Computed values

bond cleavage in Mo(NH3)Cl2* yielding Mo(NH2)Cl2* and H* on the Mo/N-terminated (001) facet of β-phase Mo2N
functional: RPBE//rev-vdW-DF2
remark: a much lower path may exist
activation barrier from the adsorbed reactant: 1.54 eV

beta-Si3N4 in P63/m, Si on N's site next to a vacancy of N, charge -3, spin 1/2, on the N site with 3 Si at a mean 1.74 Å and the N site with 3 Si at a mean 1.74 Å, about C1 symmetry, nucleus: Si with 4 N at 1.71 to 1.75 Å, 3.23 Å from the atom with the most spin
functional: PBEsol on HSE06 geometries
remark: the isotropic part lacks core polarization
isotropic ²⁹Si hyperfine coupling a: -54.8 MHz
axial ²⁹Si hyperfine coupling b (A∥ = a + 2b): -2.63 MHz

the gas-phase dissociative electron attachment e⁻ + CaF2 → CaF⁻ + F
functional: CCSD(T)//ωB97X-D3(BJ)
remark: not checked against measurements
thermochemical threshold energy at 0 K: 5.01 eV

zinc-blende InP in F-43m, #216, In-site vacancy (V_In), charge 0, spin 1/2, about Cs symmetry, nucleus: In with 3 P at 2.59 to 2.60 Å, with the most spin
functional: HSE06
remark: a lower, rearranged state exists; the state is in doubt
net spin on the atom (in its Voronoi cell): 0.370 electrons
net s spin on the atom (in its PAW sphere): 0.145 electrons
net p spin on the atom (in its PAW sphere): 0.157 electrons
net d spin on the atom (in its PAW sphere): -0.002 electrons

gaseous NCl3, name: nitrogen trichloride
functional: binary-encounter-Bethe (BEB) theory on Hartree-Fock orbitals with an ωB97M-V threshold
remark: not checked against measurements
total electron-impact ionization cross section at 100 eV: 10.4 Å²
total electron-impact ionization cross section at 200 eV: 8.19 Å²
total electron-impact ionization cross section at 500 eV: 4.77 Å²
total electron-impact ionization cross section at 1000 eV: 2.88 Å²

(Y, W) co-doped anatase TiO2 (2 Y_Ti + 1 W_Ti in 8 f.u.), stress-free, lowest-energy arrangement identified
functional: HSE06 on r2SCAN+rVV10 geometries
remark: the same calculation in r2SCAN+rVV10 missed its lab check; the anatase cell is partly reconstructed; these methods wrongly put other TiO2 phases below rutile
energy relative to the rutile phase: -124.8 meV per formula unit

Ru(10-11) with adsorbed CH3C(CH3)C(CH3)CH3
functional: rev-vdW-DF2
remark: this method missed its lab check on binding energies
harmonic free energy of adsorption at 10 Pa (200 °C): -0.10 eV
harmonic free energy of adsorption at 10 Pa (300 °C): 0.19 eV
harmonic free energy of adsorption at 10 Pa (400 °C): 0.48 eV

the reaction Al(CH3CH(CH2)CH3)Cl* → Al(CH3CH(CH2)CH3)* + Cl* on Al/Rh-terminated RhAl(110)
functional: rev-vdW-DF2
remark: this method puts whole depositions too far uphill
reaction energy (each species adsorbed separately): -0.02 eV

the gas-phase reaction Cu(hfac)(NH3) → Cu(hfac) + NH3, hfac: hexafluoroacetylacetonato
functional: a collision-limit estimate on r2SCAN-D4//PBE0-D3(BJ)
remark: not checked against measurements
log10 of an upper bound on the high-pressure rate constant in s⁻¹ (200 °C): 0.4
log10 of an upper bound on the high-pressure rate constant in s⁻¹ (300 °C): 3.3
log10 of an upper bound on the high-pressure rate constant in s⁻¹ (400 °C): 5.4

product complex of the gas-phase protolysis ScCp3 + HCl → ScCp2Cl + CpH, spin singlet
functional: ωB97M-V//ωB97X-D3(BJ)
remark: not checked against measurements
enthalpy at 298 K relative to the separated reactants: -139.0 kJ/mol

WSi2 in I4/mmm, #139, substitutional Ti on the Si site (Ti_Si)
functional: RPBE + defect scattering theory
remark: not checked against measurements; only the initial slope, as a whole at.% may add far less
residual resistivity in the dilute limit (averaged over directions): 12.6 μΩ cm per at.%

polar orthorhombic (Pca21) ZrO2 with Cd on 3.12% of the cation sites and compensating vacancies on 1.56% of the O sites, stress-free, one quasi-random Zr31CdO63 cell
functional: HSE06
mean static permittivity (at fixed strain): 24.7
static permittivity along the long axis a (at fixed strain): 21.0
static permittivity along b (at fixed strain): 26.1
static permittivity along the polar axis c (at fixed strain): 26.9

Si in Fd-3m, #227, Sn_Si at the (111) CTB, net charge 0 e
functional: PBEsol on rescaled r2SCAN geometries (VASP)
remark: not checked against measurements
segregation energy (on the site nearest the fault plane, negative if bound): -0.049 eV

bare TiN(100), reaction [C6H6N]* + Mo(NMe2)4 → NMe2* + [C6H6N]Mo(NMe2)3 (Mo(NMe2)4 = tetrakis(dimethylamido)molybdenum) at a full inhibitor layer of aniline (bound by aniline → C6H6N* + ½ H2; 4.5 per nm²), 1.78 nm² cell, gas at 10 Pa
functional: transition-state theory on optB88-vdW//r2SCAN+rVV10
remark: not checked against measurements; from a constrained structure, not a true saddle; its electronic state is in doubt; the final products' energy is unknown; with estimated vibrations
log10 of the net rate per site in s⁻¹, ignoring competing reactions (150 °C): -50.7
log10 of the net rate per site in s⁻¹, ignoring competing reactions (250 °C): -42.3
log10 of the net rate per site in s⁻¹, ignoring competing reactions (350 °C): -36.6

amorphous SiBCN with 8% H (modelled as Si28B24N54C8H10), reaction B-N + NH3 → B-NH2 + H-N of one molecule with one B-N bond, at one 1.48 Å bond picked for a low transition state, with the attacked B bonded to 2 N and 1 C, and the leaving N to 2 B and 1 Si at angles of 102° and 112° to the bond, before the molecule comes
functional: r2SCAN+rVV10
remark: the glass is a bond-switching model
Bader charge of the attacked B: 2.16 e
Bader charge of the leaving N: -2.28 e

H2S on clean Pd(111), 0.95 intact molecules per nm²
functional: rev-vdW-DF2
remark: the same calculation in r2SCAN+rVV10 missed its lab check
adsorption energy (negative if bound): -0.96 eV

rutile TiO2 with 2 Ga for Ti and 1 O vacancy in 8 formula units, lowest arrangement found, (101) film clamped to the lattice of SnO2, space group P1, the ideal rutile cell's axes, single domain at 0 K and fixed strain
functional: r2SCAN+rVV10 with PBEsol's Born charges and ε∞
remark: this method missed its lab check; for one orientation of the dopants; the cell is polar, so this may be a frozen ferroelectric's response; undoped rutile TiO2 comes out much too soft
permittivity between fields of ±1 MV/cm (normal to the film): 65.7
polarization induced by 1 MV/cm (normal to the film, in the stiffer sense): 4.63 μC/cm²
energy density stored at 1 MV/cm (normal to the film, in the stiffer sense): 2.27 J/cm³

reaction SiI* → I* + Si* on Ni/Si-terminated NiSi(010) (axes b < a < c)
functional: r2SCAN+rVV10//rev-vdW-DF2
remark: the same calculation in rev-vdW-DF2 missed its lab check; the saddle is mainly another motion than the bond's breaking
activation barrier from the adsorbed reactant: 0.36 eV

amorphous Ta2O5 with 4.7 OH/nm², reaction O-H* + HfCp2Cl2 → O-Hf(C5H5)Cl2* + CpH (HfCp2Cl2 = dichlorobis(cyclopentadienyl)hafnium), 10 Pa gas pressure, 1.27 nm² cell
functional: transition-state theory on rev-vdW-DF2//r2SCAN+rVV10
remark: this method missed its lab check on sticking probabilities; one patch of a glass that a learned potential made; the slab has a lower form; with estimated vibrations
log10 of the net rate per site in s⁻¹, ignoring competing reactions (150 °C): -0.4
log10 of the net rate per site in s⁻¹, ignoring competing reactions (250 °C): -0.7
log10 of the net rate per site in s⁻¹, ignoring competing reactions (350 °C): -1.0
log10 of the net rate per site in s⁻¹, ignoring competing reactions (450 °C): -1.2

hydroxylated α-Al2O3(0001), with 15.3 bridging OH per nm², reaction O-H* + SiHCl3 → O-SiHCl2* + HCl (first ligand exchange), 1.37 nm² cell
functional: transition-state theory on r2SCAN+rVV10
remark: this method missed its lab check on barriers
log10 of the rate constant of crossing the barrier in s⁻¹ (from the adsorbed state, 300 °C): 7.2
log10 of the rate constant of crossing the barrier in s⁻¹ (from the adsorbed state, 400 °C): 7.9

amorphous SiOCN with 11% H (modelled as Si40O40N18C10H14), one N2 molecule, at one cell's lowest site, centred 2.8 Å from the nearest atom of the undisturbed glass, closest contact N to H 2.56 Å
functional: r2SCAN+rVV10
remark: not checked against measurements; the glass is a bond-switching model; for the intact gas, which may also react with the glass
solution energy (from the free gas, negative if bound): -0.30 eV
zero-point correction to the solution energy: 0.02 eV

amorphous In-Zn oxide (In:Zn = 5:1), O atom (bonded to 4 In; 3.64 Å from the defect) at interstitial H (charge -1; as a hydroxyl; nearest metals In at 2.4 Å, In at 2.6 Å, In at 2.6 Å, In at 2.9 Å and In at 3.0 Å)
functional: r2SCAN
remark: such values missed their lab check; a learned potential made the glass; it may ionize in a larger cell; metals trap two of the electrons, and in HSE06 such forms are almost never as stable as charge +1; includes a lasting rearrangement of the glass; the sign means little, as η is near 1
quadrupole coupling C_Q of ¹⁷O: 2.57 MHz
field-gradient asymmetry η: 0.92

NiCl2 (10-14) surface, reaction Ni(Me2amd)2* → Ni vacancy + Ni(Me2amd)2(g) (Me2amd = N,N'-dimethylacetamidinate) at a top Ni atom (originally bonded to 5 Cl), A = 1.44 nm² per surface cell
functional: rev-vdW-DF2//r2SCAN+rVV10
remark: not checked against measurements; its electronic state is in doubt
desorption energy of the etch product: 2.45 eV

bare W(110), tetrakis(dimethylamido)titanium adsorbed, 1.13 nm² cell, gas at 10 Pa
functional: transition-state theory on optB88-vdW//r2SCAN+rVV10
remark: not checked against measurements
log10 of the equilibrium fractional coverage by the intact molecule, ignoring reactions (250 °C): 0.0

unimolecular decomposition of NbF4(NCO)(g) to NbF3(NCO)(g) and F(g)
functional: PBE0-D3(BJ)//ωB97X-D3(BJ)
remark: not checked against measurements
bond dissociation energy at 0 K: 5.07 eV

gas-phase reaction GeH2I2 → GeHI2 + H
functional: a collision-limit estimate on PBE0-D3(BJ)
remark: not checked against measurements
log10 of an upper bound on the high-pressure rate constant in s⁻¹ (200 °C): -16.4
log10 of an upper bound on the high-pressure rate constant in s⁻¹ (300 °C): -10.5
log10 of an upper bound on the high-pressure rate constant in s⁻¹ (400 °C): -6.4

Rh in Fm-3m, interstitial He, most stable site, He next to 6 Rh
functional: r2SCAN
vibrational energy ħω of He in the fixed host (lowest of three modes): 52 meV
vibrational energy ħω of He in the fixed host (middle of three modes): 67 meV
vibrational energy ħω of He in the fixed host (highest of three modes): 67 meV

thermal ALD growth of IrSi on the Si-terminated IrSi(011) surface (indexed with b < a < c) from sequential pulses of Ir(acac)(CO)2 and then SiH3CH3, doses: 10 Pa for 2 s then 100 Pa for 10 s, with 5 s purges, acac: acetylacetonate
functional: a mean-field microkinetic model on rev-vdW-DF2 (worse than guessing on published processes)
remark: this model missed its lab check; growth from the precursor alone may be false; the precursor already loosens a ligand as it lands; the model has no sink for the precursor's carbon, so any that stays limits growth; saturation is unsure, as dense layers rebuild the surface; no growth of IrSi, with solid C favoured; that may be false, as this functional puts deposition too far uphill
net Ir growth per cycle (100 °C): 0.00 atoms/nm²
net Si growth per cycle (100 °C): 0.00 atoms/nm²

amorphous HfO2 with 6.7 OH/nm², reaction O-H* + Hf(MeCp)2Me(OMe) → O-Hf(MeCp)2Me* + MeOH (Hf(MeCp)2Me(OMe) = methoxo(methyl)bis(methylcyclopentadienyl)hafnium) at a full inhibitor layer of aniline (bound by aniline + OH* → C6H6N* + H2O; 4.2 per nm²), 10 Pa gas pressure, 1.19 nm² cell
functional: transition-state theory on optB88-vdW//r2SCAN+rVV10
remark: not checked against measurements; a surface atom is drawn up, over an unknown barrier; from a constrained structure, not a true saddle; one patch of a glass that a learned potential made; the final products' energy is unknown; with estimated vibrations
log10 of the net rate per site in s⁻¹, ignoring competing reactions (150 °C): -34.2
log10 of the net rate per site in s⁻¹, ignoring competing reactions (250 °C): -28.5
log10 of the net rate per site in s⁻¹, ignoring competing reactions (350 °C): -24.6

monoclinic ZrO2, substitutional Cl on the O site complexed with substitutional C on the O site (Cl_O–C_O), charge -1, on the O site with 4 Zr at 2.15 to 2.27 Å and the O site with 3 Zr at 2.05 to 2.16 Å, atom: Zr with 5 O at 2.12 to 2.22 Å, 1 C at 2.19 Å and 1 Cl at 2.43 Å, 2.2 Å from the defect
functional: PBEsol ΔSCF on r2SCAN geometries
remark: such values missed their lab check, which had only other elements
core-level Zr 3d binding-energy shift (relative to the perfect crystal): -1.12 eV

α-cristobalite SiO2(101) with 4.9 single silanols per nm², band of the antisymmetric deformation of CH3 bonded to Si (2 modes per cell) at the reacting site after the step O-H* + SiMe2(NMe2)2 → O-SiMe(NMe2)2* + CH4, 1.6 nm² cell
functional: r2SCAN+rVV10
remark: not checked against measurements; the product may have lower forms
infrared intensity (per cell, field normal to the surface): 2.9 km/mol

free-standing pristine monolayer 1H-TaS2
functional: rev-vdW-DF2
work function: 6.12 eV